Relaxed structures from a DFT study of Co on Mg's site in MgZn3Se4 (P-43m)

They can include metastable forms and reference structures, such as a clean host or a free molecule. Learned potentials proposed many of the starting structures, and made any amorphous part.

A periodic cell (CoMg11Se48Zn36, atomic moments summing to 2.7 μB), relaxed in r2SCAN:
96
Lattice="5.7376 11.4751 5.7376 5.7376 5.7376 -11.4751 -5.7376 11.4751 -5.7376" pbc="T T T"
Zn 0.001 14.373 -14.368
Se 1.465 15.755 -12.945
Se 4.27 24.429 -12.941
Zn 2.894 8.586 -11.473
Mg -0.001 11.479 -11.479
Zn 2.864 14.355 -11.479
Mg -0.002 17.219 -11.471
Zn 2.863 20.086 -11.481
Se 4.271 10.016 -10.01
Se 1.467 12.953 -10.007
Se -1.471 15.749 -10.003
Se 4.267 15.755 -10.008
Se 1.468 18.69 -10.006
Se 4.267 21.485 -10.01
Zn 2.893 5.744 -8.632
Zn -0.005 8.612 -8.606
Zn 5.732 8.586 -8.634
Zn -2.894 11.481 -8.581
Zn 2.869 11.478 -8.612
Zn -0.002 14.347 -8.602
Zn 5.738 14.358 -8.605
Zn 2.866 17.218 -8.607
Zn 5.737 20.086 -8.605
Zn 2.869 22.957 -8.611
Se 4.27 7.21 -7.205
Se 1.471 10.012 -7.208
Se 7.202 9.993 -7.229
Se -1.469 12.948 -7.203
Se 4.273 12.949 -7.208
Se 1.467 15.755 -7.201
Se 7.207 15.756 -7.204
Se 4.265 18.69 -7.203
Se 1.47 21.489 -7.209
Se 7.222 21.469 -7.201
Se 4.275 24.439 -7.225
Zn 2.87 2.875 -5.744
Mg -0.003 5.742 -5.738
Zn -2.892 8.637 -5.736
Zn 2.871 8.61 -5.739
Mg 0.004 11.481 -5.738
Mg 5.754 11.482 -5.743
Zn -2.898 14.325 -5.742
Zn 2.869 14.346 -5.74
Zn 8.639 14.388 -5.737
Mg -0.006 17.22 -5.72
Mg 5.736 17.221 -5.735
Zn 2.862 20.087 -5.732
Se 1.467 7.215 -4.269
Se -1.469 10.018 -4.271
Se 4.274 10.017 -4.27
Se -4.335 12.886 -4.334
Se 1.469 12.952 -4.269
Se 7.23 12.971 -4.281
Se -1.492 15.73 -4.272
Se 4.266 15.751 -4.268
Se 10.082 15.822 -4.334
Se 7.203 18.69 -4.267
Se 4.25 21.496 -4.253
Se 1.458 18.709 -4.245
Zn -2.869 5.738 -2.869
Zn 2.864 5.74 -2.866
Zn -0.003 8.617 -2.871
Zn 5.735 8.608 -2.868
Zn -2.895 11.479 -2.893
Zn 2.867 11.48 -2.871
Zn -0.006 14.348 -2.873
Zn 5.743 14.349 -2.875
Zn 2.864 17.22 -2.868
Zn 0.004 2.849 -2.846
Zn -0.002 20.122 -2.838
Se 1.464 4.279 -1.466
Se -1.47 7.217 -1.47
Se 4.268 7.212 -1.464
Se 1.468 10.018 -1.468
Se -1.486 12.947 -1.485
Se 4.272 12.952 -1.472
Se 1.466 15.748 -1.47
Se 7.222 15.758 -1.488
Se 4.251 18.702 -1.462
Se 1.402 21.557 -1.396
Co 0.005 0.009 0.004
Mg 0.002 5.753 0.002
Zn 2.872 8.621 0.002
Mg 0.002 11.494 0.003
Mg 5.741 11.484 -0.001
Zn 2.87 14.349 0
Mg 0 17.221 0
Se 1.473 7.221 1.473
Se 4.272 10.02 1.47
Se 1.491 12.947 1.491
Se 7.21 12.952 1.465
Se 4.274 15.732 1.485
Se 1.469 18.688 1.468
Zn 2.869 5.74 2.869
Zn 2.904 11.48 2.904
Se 4.343 12.887 4.343

A periodic cell (CoMg5Se24Zn18, charge +1, net moment 2 μB), relaxed in HSE06:
48
Lattice="-5.7376 -5.7376 5.7376 -5.7376 5.7376 5.7376 -5.7376 0 -11.4751" pbc="T T T"
Zn -8.597 0.056 -8.61
Se -7.208 1.486 -7.184
Zn -8.599 -2.859 -5.778
Mg -5.744 0.008 -5.708
Zn -8.612 2.874 -5.697
Se -10.071 -4.335 -4.37
Se -7.219 -1.487 -4.282
Se -10.006 1.449 -4.272
Se -12.962 -1.447 -4.248
Zn -11.507 -2.876 -2.879
Zn -8.597 -0.016 -2.863
Zn -2.87 -0.041 -2.866
Zn -11.433 2.887 -2.894
Zn -5.738 2.861 -2.861
Se -7.221 -4.276 -1.504
Se -10.009 -1.503 -1.488
Se -4.287 -1.458 -1.455
Se -12.925 1.498 -1.494
Se -7.208 1.463 -1.461
Se -10.026 4.289 -1.462
Se -15.802 -1.38 -1.375
Zn -8.604 -2.89 -0.004
Mg -11.458 0.003 -0.03
Mg -5.753 0.002 0.025
Zn -8.605 2.873 -0.004
Se -12.923 -1.459 1.45
Se -1.412 -1.383 1.372
Se -9.988 -4.277 1.496
Se -7.199 -1.506 1.484
Se -10 1.462 1.455
Se -4.285 1.498 1.486
Se -7.185 4.288 1.456
Zn -5.701 -2.878 2.873
Zn -14.339 -0.042 2.86
Zn -8.612 -0.018 2.856
Zn -11.472 2.862 2.853
Zn -5.774 2.889 2.887
Se -4.247 -1.448 4.241
Se -9.993 -1.485 4.275
Se -7.202 1.449 4.262
Se -7.14 -4.336 4.366
Co -5.737 -5.731 5.738
Mg -11.469 0.007 5.703
Mg -5.736 -0.008 5.733
Zn -8.598 2.872 5.687
Zn -8.611 -2.858 5.77
Se -10.002 1.485 7.178
Zn -8.611 0.054 8.602

A periodic cell (CoMg5Se24Zn18, net moment 3 μB), relaxed in HSE06:
48
Lattice="-5.7376 -5.7376 5.7376 -5.7376 5.7376 5.7376 -5.7376 0 -11.4751" pbc="T T T"
Zn -8.589 0.01 -8.62
Se -7.213 1.478 -7.197
Zn -8.624 -2.887 -5.75
Mg -5.748 0.003 -5.732
Zn -8.623 2.894 -5.739
Se -10.057 -4.316 -4.324
Se -7.216 -1.479 -4.282
Se -10.009 1.473 -4.276
Zn -11.48 -2.887 -2.887
Zn -8.607 -0.006 -2.873
Zn -2.851 -0.004 -2.855
Zn -11.473 2.896 -2.892
Zn -5.733 2.866 -2.869
Se -7.206 -4.281 -1.483
Se -10.011 -1.483 -1.477
Se -4.276 -1.459 -1.467
Se -12.936 1.48 -1.486
Se -7.202 1.46 -1.465
Se -10.014 4.281 -1.467
Zn -8.604 -2.882 -0.004
Mg -11.476 0.002 -0.022
Mg -5.736 0.001 0.018
Zn -8.604 2.871 -0.004
Se -1.416 -1.404 1.412
Se -10.003 -4.281 1.475
Se -12.934 -1.46 1.461
Se -7.199 -1.485 1.472
Se -10.006 1.46 1.459
Se -4.273 1.48 1.478
Se -7.196 4.279 1.461
Zn -14.359 -0.004 2.847
Zn -5.728 -2.888 2.881
Zn -8.602 -0.007 2.866
Zn -11.475 2.866 2.861
Zn -5.736 2.896 2.885
Se -7.154 -4.317 4.319
Se -9.995 -1.477 4.276
Se -4.265 -1.459 4.26
Se -7.201 1.474 4.269
Co -5.737 -5.727 5.736
Zn -8.585 -2.886 5.742
Mg -11.464 0.004 5.727
Mg -5.737 0.002 5.735
Zn -8.586 2.894 5.731
Se -7.208 -1.459 7.209
Se -9.996 1.478 7.191
Zn -8.62 0.008 8.613
Se -10.058 -1.405 10.058

A periodic cell (CoMg5Se24Zn18, charge -1, net moment 2 μB), relaxed in HSE06:
48
Lattice="-5.7376 -5.7376 5.7376 -5.7376 5.7376 5.7376 -5.7376 0 -11.4751" pbc="T T T"
Zn -8.593 -0.02 -8.615
Se -7.198 1.468 -7.204
Zn -8.614 2.897 -5.768
Zn -8.671 -2.923 -5.713
Mg -5.747 -0.001 -5.737
Se -10.106 -4.351 -4.355
Se -7.224 -1.474 -4.282
Se -10.014 1.495 -4.271
Zn -11.453 -2.915 -2.921
Zn -5.743 -2.858 -2.868
Zn -8.616 0.006 -2.878
Zn -11.522 2.923 -2.903
Zn -2.819 0.043 -2.816
Se -7.21 -4.274 -1.474
Se -10.018 -1.469 -1.477
Se -4.269 -1.459 -1.468
Se -15.732 -1.435 -1.476
Se -12.945 1.482 -1.476
Se -7.2 1.467 -1.462
Se -10.011 4.284 -1.474
Zn -8.609 -2.864 0
Mg -11.487 0.007 -0.019
Mg -5.728 -0.003 0.014
Zn -8.606 2.888 -0.004
Se -1.43 -1.376 1.426
Se -10.005 -4.277 1.473
Se -12.944 -1.451 1.467
Se -7.196 -1.476 1.48
Se -10.011 1.468 1.46
Se -4.268 1.469 1.468
Se -7.203 4.287 1.469
Zn -14.399 0.045 2.817
Zn -11.47 -2.856 2.864
Zn -5.766 -2.922 2.93
Zn -8.597 0.006 2.875
Zn -5.704 2.9 2.88
Se -9.997 -1.466 4.28
Se -4.281 -1.466 4.278
Se -7.202 1.494 4.273
Se -7.126 -4.348 4.366
Zn -8.556 -2.913 5.716
Mg -11.466 0.009 5.739
Mg -5.733 0.018 5.732
Co -5.693 5.618 5.686
Zn -8.576 2.922 5.78
Se -7.188 -1.463 7.188
Se -10.007 1.484 7.199
Zn -8.603 -0.004 8.595

A periodic cell (CoMg5Se24Zn18, charge +3), relaxed in HSE06:
48
Lattice="-5.7376 -5.7376 5.7376 -5.7376 5.7376 5.7376 -5.7376 0 -11.4751" pbc="T T T"
Se -7.253 1.499 -7.158
Zn -8.577 -2.85 -5.84
Mg -5.779 -0.003 -5.678
Zn -8.619 2.873 -5.619
Se -10.197 -4.444 -4.457
Se -7.265 -1.529 -4.28
Se -10.027 1.431 -4.282
Zn -2.924 -0.118 -2.905
Zn -8.604 -0.034 -2.854
Zn -5.743 2.822 -2.856
Zn -11.36 2.871 -2.873
Zn -11.576 -2.861 -2.835
Se -7.245 -4.301 -1.523
Se -10.01 -1.55 -1.514
Se -4.336 -1.458 -1.456
Se -7.225 1.448 -1.47
Se -12.913 1.501 -1.524
Se -10.042 4.306 -1.442
Mg -11.431 -0.009 -0.059
Zn -8.615 -2.932 -0.011
Mg -5.801 -0.008 0.04
Zn -8.616 2.846 -0.012
Se -1.314 -1.283 1.283
Se -12.897 -1.459 1.437
Se -10.005 1.448 1.45
Se -7.191 4.305 1.424
Se -9.985 -4.301 1.501
Se -7.223 -1.55 1.492
Se -4.322 1.502 1.508
Zn -5.655 -2.856 2.813
Zn -8.628 -0.035 2.834
Zn -11.488 2.825 2.833
Zn -14.306 -0.12 2.886
Zn -2.891 0.105 2.885
Zn -5.872 2.873 2.857
Se -4.247 -1.46 4.222
Se -9.968 -1.531 4.259
Se -7.208 1.432 4.264
Se -7.033 -4.446 4.438
Zn -8.615 2.875 5.601
Co -5.757 -5.719 5.738
Mg -11.453 -0.004 5.66
Mg -5.748 -0.024 5.728
Zn -8.657 -2.848 5.825
Se -9.982 1.499 7.144
Se -7.247 -1.457 7.238
Zn -8.6 0.106 8.571
Se -10.198 -1.267 10.188

A periodic cell (CoMg5Se24Zn18, charge +3), relaxed in HSE06:
48
Lattice="-5.7376 -5.7376 5.7376 -5.7376 5.7376 5.7376 -5.7376 0 -11.4751" pbc="T T T"
Se -7.243 1.478 -7.192
Zn -8.604 -2.884 -5.79
Mg -5.774 -0.006 -5.72
Zn -8.623 2.892 -5.697
Se -10.069 -4.361 -4.342
Se -7.247 -1.513 -4.279
Se -10.009 1.468 -4.276
Zn -11.526 -2.892 -2.869
Zn -2.913 -0.05 -2.889
Zn -8.607 -0.031 -2.864
Zn -5.741 2.837 -2.86
Zn -11.421 2.899 -2.894
Se -7.221 -4.286 -1.503
Se -10.002 -1.53 -1.504
Se -4.312 -1.469 -1.473
Se -12.928 1.491 -1.515
Se -7.229 1.458 -1.477
Se -10.022 4.289 -1.467
Zn -8.614 -2.918 -0.01
Mg -11.459 -0.011 -0.046
Mg -5.775 -0.009 0.027
Zn -8.615 2.856 -0.013
Se -1.438 -1.38 1.4
Se -10.012 -4.286 1.48
Se -12.921 -1.468 1.455
Se -7.225 -1.53 1.486
Se -9.999 1.457 1.457
Se -4.308 1.489 1.498
Se -7.211 4.291 1.452
Zn -8.623 -0.033 2.842
Zn -11.487 2.835 2.84
Zn -5.712 -2.895 2.853
Zn -14.32 -0.055 2.871
Zn -2.894 0.046 2.873
Zn -5.809 2.897 2.873
Se -4.273 -1.486 4.246
Se -7.17 -4.362 4.33
Se -9.985 -1.508 4.26
Se -7.223 1.465 4.258
Co -5.751 -5.725 5.731
Mg -11.459 -0.005 5.7
Mg -5.748 -0.015 5.731
Zn -8.608 2.892 5.675
Zn -8.632 -2.884 5.772
Se -7.227 -1.484 7.211
Se -9.99 1.478 7.178
Zn -8.601 0.045 8.586
Se -10.067 -1.375 10.064

A periodic cell (CoMg5Se24Zn18, charge -3), relaxed in HSE06:
48
Lattice="-5.7376 -5.7376 5.7376 -5.7376 5.7376 5.7376 -5.7376 0 -11.4751" pbc="T T T"
Zn -8.513 -0.116 -8.693
Se -10.001 -1.479 -7.199
Se -7.197 1.454 -7.247
Se -10.17 4.423 -7.019
Zn -8.663 2.919 -5.857
Mg -5.73 0.029 -5.764
Co -11.455 -5.724 -5.734
Zn -8.693 -2.944 -5.673
Mg -11.466 -0.019 -5.73
Se -10.157 -4.422 -4.435
Se -12.753 4.427 -4.449
Se -12.932 -1.481 -4.265
Se -7.189 -1.44 -4.27
Se -10.013 1.5 -4.28
Zn -11.405 -2.955 -2.966
Zn -8.608 0.039 -2.882
Zn -11.59 2.927 -2.937
Zn -5.725 -2.816 -2.831
Zn -14.42 -0.113 -2.776
Zn -2.76 0.09 -2.777
Se -7.199 -4.249 -1.453
Se -10.009 -1.432 -1.469
Se -12.972 1.463 -1.461
Se -7.177 1.485 -1.454
Se -10.015 4.276 -1.484
Se -4.227 -1.448 -1.442
Zn -8.599 -2.816 0.004
Mg -11.504 0.019 -0.005
Mg -5.69 0.016 0.022
Zn -8.595 2.921 0.002
Se -9.994 -4.248 1.466
Se -12.966 -1.451 1.454
Se -7.189 -1.434 1.483
Se -10.017 1.492 1.466
Se -4.219 1.461 1.471
Se -7.18 4.275 1.496
Zn -11.469 -2.82 2.844
Zn -14.428 0.086 2.789
Zn -8.587 0.044 2.892
Zn -5.604 2.925 2.946
Zn -5.792 -2.953 2.974
Se -10.006 -1.437 4.278
Se -7.182 1.501 4.293
Se -7.025 -4.424 4.45
Zn -8.502 -2.944 5.673
Mg -11.465 0.029 5.777
Zn -8.528 2.925 5.868
Se -9.998 1.458 7.255

A periodic cell (CoMg5Se24Zn18, charge -3), relaxed in HSE06:
48
Lattice="-5.7376 -5.7376 5.7376 -5.7376 5.7376 5.7376 -5.7376 0 -11.4751" pbc="T T T"
Zn -8.551 -0.054 -8.643
Se -9.997 -1.462 -7.198
Se -7.176 1.455 -7.219
Se -10.045 4.315 -7.101
Zn -8.603 2.868 -5.786
Zn -8.654 -2.911 -5.677
Mg -11.467 -0.006 -5.729
Mg -5.74 0.003 -5.717
Se -10.083 -4.397 -4.349
Se -12.927 -1.471 -4.266
Se -10.014 1.503 -4.28
Se -12.825 4.353 -4.333
Se -7.197 -1.467 -4.247
Zn -11.413 -2.916 -2.935
Zn -8.596 0.039 -2.876
Zn -11.513 2.9 -2.884
Zn -5.708 -2.843 -2.839
Zn -14.361 -0.05 -2.819
Zn -2.83 0.039 -2.824
Se -7.208 -4.276 -1.47
Se -10.003 -1.454 -1.474
Se -12.947 1.482 -1.455
Se -7.18 1.486 -1.45
Se -10.006 4.275 -1.455
Se -4.234 -1.472 -1.404
Zn -8.604 -2.843 -0.002
Mg -11.472 0.012 -0.02
Mg -5.704 0.027 0.018
Zn -8.575 2.897 0.019
Se -12.945 -1.454 1.441
Se -10.008 -4.251 1.468
Se -7.197 -1.426 1.461
Se -10.006 1.476 1.458
Se -4.228 1.468 1.478
Se -7.168 4.273 1.504
Zn -14.382 0.025 2.831
Zn -5.758 -2.869 2.898
Zn -11.48 -2.842 2.851
Zn -8.588 0.047 2.872
Zn -5.656 2.893 2.914
Se -10.03 -1.412 4.25
Se -7.169 -4.263 4.322
Se -7.187 1.497 4.298
Co -5.784 -5.717 5.637
Zn -8.589 -2.846 5.707
Mg -11.475 0.027 5.765
Zn -8.553 2.898 5.837
Se -10.004 1.468 7.242

A periodic cell (CoMg5Se24Zn18, charge -2, net moment 1 μB), relaxed in HSE06:
48
Lattice="-5.7376 -5.7376 5.7376 -5.7376 5.7376 5.7376 -5.7376 0 -11.4751" pbc="T T T"
Se -7.114 -1.362 -10.086
Zn -8.559 -0.056 -8.638
Se -10.001 -1.46 -7.195
Se -7.194 1.451 -7.216
Zn -8.593 2.887 -5.769
Zn -8.65 -2.909 -5.699
Mg -11.461 0.021 -5.734
Mg -5.726 0.005 -5.737
Se -10.105 -4.31 -4.331
Se -12.927 -1.451 -4.268
Se -7.208 -1.467 -4.282
Se -10.006 1.505 -4.266
Zn -11.451 -2.89 -2.887
Zn -5.731 -2.855 -2.854
Zn -8.601 0.019 -2.869
Zn -11.521 2.928 -2.9
Zn -14.351 -0.025 -2.849
Zn -2.813 0.065 -2.819
Se -7.199 -4.258 -1.456
Se -10.016 -1.453 -1.462
Se -4.245 -1.459 -1.459
Se -12.949 1.481 -1.47
Se -10.005 4.28 -1.478
Se -15.75 -1.451 -1.45
Se -7.19 1.472 -1.448
Co -17.122 -0.03 -0.076
Zn -8.601 -2.856 0.016
Mg -11.489 0.016 0
Mg -5.72 -0.009 0.014
Zn -8.592 2.894 0.008
Se -10.009 -4.261 1.479
Se -7.186 -1.461 1.498
Se -12.96 -1.444 1.466
Se -4.244 1.448 1.472
Se -10.008 1.48 1.465
Se -7.183 4.285 1.493
Zn -14.387 0.068 2.831
Zn -5.763 -2.908 2.928
Zn -11.477 -2.846 2.866
Zn -8.598 0.026 2.888
Zn -5.692 2.879 2.872
Se -10.002 -1.45 4.299
Se -7.196 1.505 4.291
Se -7.127 -4.312 4.38
Zn -8.571 -2.89 5.728
Mg -11.467 0.026 5.763
Zn -8.566 2.93 5.798
Se -9.992 1.483 7.228

A periodic cell (CoMg5Se24Zn18, charge +2, net moment 3 μB), relaxed in HSE06:
48
Lattice="-5.7376 -5.7376 5.7376 -5.7376 5.7376 5.7376 -5.7376 0 -11.4751" pbc="T T T"
Se -7.238 1.498 -7.192
Zn -8.602 -2.885 -5.795
Mg -5.776 0.013 -5.727
Zn -8.606 2.898 -5.7
Se -10.079 -4.357 -4.353
Se -12.951 -1.467 -4.259
Se -7.237 -1.502 -4.28
Se -10.01 1.478 -4.283
Zn -11.512 -2.893 -2.875
Zn -8.604 -0.016 -2.87
Zn -2.886 -0.036 -2.879
Zn -11.425 2.899 -2.883
Zn -5.733 2.861 -2.861
Se -7.213 -4.28 -1.491
Se -10.004 -1.509 -1.499
Se -4.296 -1.448 -1.464
Se -12.922 1.501 -1.514
Se -7.216 1.461 -1.473
Se -10.013 4.299 -1.455
Se -15.805 -1.358 -1.403
Zn -8.606 -2.89 -0.005
Mg -11.459 0.012 -0.049
Mg -5.754 0.01 0.044
Zn -8.604 2.872 -0.005
Se -1.409 -1.363 1.4
Se -9.998 -4.28 1.485
Se -7.208 -1.511 1.495
Se -12.915 -1.448 1.459
Se -9.992 1.461 1.467
Se -4.289 1.5 1.504
Se -7.197 4.298 1.451
Zn -5.694 -2.891 2.867
Zn -14.325 -0.036 2.872
Zn -8.605 -0.017 2.865
Zn -2.879 0.042 2.876
Zn -11.474 2.86 2.855
Zn -5.78 2.899 2.875
Se -7.13 -4.358 4.346
Se -9.975 -1.499 4.275
Se -4.26 -1.464 4.253
Se -7.197 1.477 4.275
Mg -11.435 0.015 5.723
Mg -5.737 -0.023 5.737
Zn -8.602 2.896 5.69
Co -5.738 5.72 5.737
Zn -8.606 -2.888 5.782
Se -9.969 1.499 7.187
Zn -8.592 0.039 8.59

A periodic cell (CoMg5Se24Zn18, charge +2, net moment 5 μB), relaxed in HSE06:
48
Lattice="-5.7376 -5.7376 5.7376 -5.7376 5.7376 5.7376 -5.7376 0 -11.4751" pbc="T T T"
Zn -8.621 0.075 -8.59
Se -7.228 1.491 -7.175
Zn -8.576 -2.851 -5.802
Mg -5.756 0.003 -5.697
Zn -8.594 2.873 -5.658
Se -10.086 -4.342 -4.358
Se -7.234 -1.499 -4.274
Se -10.01 1.452 -4.279
Zn -2.903 -0.069 -2.891
Zn -8.596 -0.011 -2.859
Zn -11.379 2.876 -2.858
Zn -5.738 2.853 -2.857
Zn -11.53 -2.858 -2.847
Se -7.22 -4.278 -1.503
Se -10 -1.51 -1.495
Se -4.31 -1.45 -1.455
Se -12.913 1.497 -1.506
Se -7.211 1.463 -1.463
Se -10.018 4.303 -1.442
Zn -8.606 -2.899 -0.004
Mg -11.435 0.003 -0.035
Mg -5.777 0 0.031
Zn -8.603 2.861 -0.003
Se -12.904 -1.448 1.448
Se -1.38 -1.37 1.377
Se -7.189 4.303 1.441
Se -9.992 -4.279 1.496
Se -7.211 -1.514 1.491
Se -9.996 1.464 1.458
Se -4.297 1.496 1.497
Zn -5.676 -2.855 2.839
Zn -11.474 2.851 2.848
Zn -14.31 -0.068 2.884
Zn -8.614 -0.013 2.854
Zn -5.823 2.876 2.852
Se -4.247 -1.456 4.245
Se -7.119 -4.344 4.349
Se -9.979 -1.498 4.268
Se -7.197 1.454 4.271
Zn -8.616 2.872 5.646
Co -5.739 -5.73 5.737
Mg -11.456 0.004 5.691
Mg -5.736 -0.01 5.734
Zn -8.633 -2.853 5.79
Se -7.223 -1.457 7.223
Se -9.981 1.491 7.171
Zn -8.582 0.073 8.578
Se -10.103 -1.354 10.103

A periodic cell (CoMg5Se24Zn18, charge +2, net moment 1 μB), relaxed in HSE06:
48
Lattice="-5.7376 -5.7376 5.7376 -5.7376 5.7376 5.7376 -5.7376 0 -11.4751" pbc="T T T"
Zn -8.616 0.045 -8.595
Se -7.227 1.484 -7.181
Zn -8.61 -2.885 -5.784
Mg -5.76 0.005 -5.71
Zn -8.604 2.899 -5.71
Se -10.084 -4.348 -4.342
Se -12.945 -1.465 -4.265
Se -7.246 -1.504 -4.28
Se -10.009 1.487 -4.283
Zn -11.517 -2.895 -2.877
Zn -8.607 -0.01 -2.864
Zn -2.885 -0.045 -2.87
Zn -11.414 2.909 -2.888
Zn -5.733 2.862 -2.855
Se -7.227 -4.276 -1.502
Se -10.011 -1.51 -1.499
Se -4.304 -1.459 -1.466
Se -12.931 1.507 -1.52
Se -7.206 1.457 -1.467
Se -10.011 4.297 -1.455
Se -15.781 -1.362 -1.415
Zn -8.61 -2.892 -0.003
Mg -11.457 0.012 -0.043
Mg -5.755 0.001 0.039
Zn -8.598 2.865 -0.004
Se -1.427 -1.353 1.408
Se -9.99 -4.279 1.496
Se -12.914 -1.453 1.452
Se -7.206 -1.52 1.502
Se -9.995 1.461 1.459
Se -4.29 1.494 1.503
Se -7.189 4.302 1.457
Zn -11.477 2.854 2.846
Zn -5.695 -2.894 2.877
Zn -14.326 -0.046 2.861
Zn -8.606 -0.01 2.862
Zn -5.77 2.903 2.873
Se -9.974 -1.492 4.28
Se -4.267 -1.461 4.26
Se -7.194 1.489 4.274
Se -7.147 -4.351 4.357
Mg -11.453 0.017 5.705
Mg -5.739 -0.002 5.738
Zn -8.597 2.905 5.682
Co -5.722 5.706 5.72
Zn -8.607 -2.883 5.776
Se -9.975 1.496 7.188
Zn -8.586 0.028 8.58

A periodic cell (CoMg5Se24Zn18, charge +3), relaxed in DD-RSH-CAM with forces of up to 0.10 eV/Å left:
48
Lattice="-5.7376 -5.7376 5.7376 -5.7376 5.7376 5.7376 -5.7376 0 -11.4751" pbc="T T T"
Se -7.292 1.509 -7.19
Zn -8.597 -2.874 -5.807
Mg -5.813 0.038 -5.738
Zn -8.681 2.912 -5.689
Se -10.056 -4.377 -4.354
Se -7.232 -1.506 -4.281
Se -10.038 1.42 -4.286
Zn -11.513 -2.901 -2.868
Zn -2.922 -0.078 -2.92
Zn -8.591 -0.026 -2.856
Zn -11.417 2.846 -2.866
Zn -5.743 2.85 -2.872
Se -7.208 -4.294 -1.484
Se -10.028 -1.5 -1.497
Se -4.295 -1.459 -1.453
Se -12.93 1.463 -1.487
Se -7.214 1.462 -1.472
Se -10.059 4.314 -1.449
Zn -8.606 -2.891 -0.017
Mg -11.466 -0.006 -0.029
Mg -5.75 0.017 0.018
Zn -8.62 2.862 -0.022
Se -12.928 -1.471 1.447
Se -7.179 4.304 1.428
Se -10.01 -4.284 1.462
Se -7.189 -1.488 1.455
Se -10.001 1.465 1.464
Se -4.3 1.493 1.489
Zn -5.699 -2.888 2.808
Zn -8.623 -0.058 2.834
Zn -2.863 0.025 2.825
Zn -14.299 -0.065 2.891
Zn -11.48 2.854 2.861
Zn -5.809 2.875 2.869
Se -4.26 -1.47 4.234
Se -7.102 -4.388 4.284
Se -9.973 -1.526 4.264
Se -7.192 1.419 4.262
Se -4.49 4.455 4.449
Mg -5.756 -0.078 5.742
Mg -11.428 -0.008 5.692
Zn -8.584 2.854 5.669
Co -5.813 -5.659 5.798
Zn -8.593 -2.919 5.764
Se -9.983 1.473 7.149
Se -7.097 4.313 7.088
Se -7.266 -1.474 7.241
Zn -8.656 0.049 8.619

A periodic cell (CoMg5Se24Zn18, charge +3), relaxed in DD-RSH-CAM:
48
Lattice="-5.7376 -5.7376 5.7376 -5.7376 5.7376 5.7376 -5.7376 0 -11.4751" pbc="T T T"
Se -7.25 1.479 -7.182
Zn -8.599 -2.884 -5.773
Mg -5.782 0.002 -5.732
Zn -8.638 2.887 -5.69
Se -10.055 -4.331 -4.293
Se -7.229 -1.495 -4.279
Se -10.03 1.451 -4.278
Zn -11.516 -2.883 -2.85
Zn -8.603 -0.03 -2.86
Zn -2.921 -0.038 -2.914
Zn -5.747 2.848 -2.88
Zn -11.437 2.876 -2.872
Se -7.196 -4.285 -1.482
Se -10.014 -1.501 -1.475
Se -4.294 -1.453 -1.466
Se -12.934 1.461 -1.484
Se -7.221 1.467 -1.478
Se -10.039 4.301 -1.46
Zn -8.608 -2.912 -0.014
Mg -11.459 -0.009 -0.019
Mg -5.764 -0.002 -0.001
Co -0.02 0.013 0
Zn -8.619 2.866 -0.019
Se -12.938 -1.452 1.449
Se -1.465 -1.427 1.449
Se -7.2 4.299 1.439
Se -10.028 -4.283 1.452
Se -7.204 -1.501 1.454
Se -9.998 1.464 1.457
Se -4.309 1.47 1.476
Zn -5.721 -2.896 2.836
Zn -8.617 -0.039 2.835
Zn -14.317 -0.037 2.889
Zn -2.902 0.037 2.882
Zn -11.472 2.851 2.853
Zn -5.807 2.876 2.855
Se -7.189 -4.334 4.282
Se -9.993 -1.502 4.259
Se -4.282 -1.491 4.255
Se -7.205 1.447 4.263
Mg -11.45 -0.013 5.699
Mg -5.746 -0.031 5.73
Zn -8.601 2.877 5.674
Zn -8.631 -2.886 5.763
Se -7.215 -1.485 7.202
Se -9.991 1.463 7.171
Zn -8.598 0.028 8.583
Se -10.057 -1.412 10.024

A periodic cell (CoMg5Se24Zn18, charge +2, net moment 1 μB), relaxed in DD-RSH-CAM:
48
Lattice="-5.7376 -5.7376 5.7376 -5.7376 5.7376 5.7376 -5.7376 0 -11.4751" pbc="T T T"
Zn -8.631 0.034 -8.578
Se -7.208 1.466 -7.187
Zn -8.599 -2.877 -5.777
Co -11.459 5.706 -5.752
Mg -5.753 0.003 -5.719
Zn -8.59 2.888 -5.72
Se -10.038 -4.313 -4.303
Se -12.923 -1.468 -4.284
Se -7.227 -1.483 -4.288
Se -10.008 1.484 -4.289
Zn -11.503 -2.891 -2.87
Zn -8.607 -0.007 -2.867
Zn -2.899 -0.043 -2.884
Zn -11.414 2.896 -2.877
Zn -5.733 2.867 -2.854
Se -7.208 -4.275 -1.482
Se -10.017 -1.486 -1.481
Se -4.309 -1.454 -1.461
Se -12.933 1.49 -1.508
Se -7.204 1.458 -1.463
Se -10.014 4.302 -1.454
Se -15.751 -1.401 -1.442
Zn -8.612 -2.886 -0.003
Mg -11.458 0.018 -0.032
Mg -5.757 0.005 0.027
Zn -8.598 2.869 -0.003
Se -12.909 -1.448 1.446
Se -1.468 -1.402 1.444
Se -10.01 -4.278 1.478
Se -7.203 -1.498 1.485
Se -10 1.463 1.455
Se -4.289 1.474 1.484
Se -7.185 4.305 1.458
Zn -11.479 2.859 2.845
Zn -5.705 -2.888 2.87
Zn -14.309 -0.044 2.873
Zn -8.608 -0.006 2.865
Zn -5.761 2.892 2.864
Se -7.188 -4.319 4.317
Se -9.994 -1.471 4.289
Se -4.287 -1.463 4.278
Se -7.191 1.486 4.277
Mg -11.459 0.014 5.716
Mg -5.738 0.01 5.738
Zn -8.614 2.89 5.685
Zn -8.617 -2.876 5.767
Se -9.991 1.478 7.193
Zn -8.575 0.01 8.569
